DFT results

Compound & Symmetry & Method & Formation energy [eV per atom] \\
\hline
BaSc$_2$S$_3$ & P-3m1, no. 164 & r²SCAN+SOC & -2.2 \\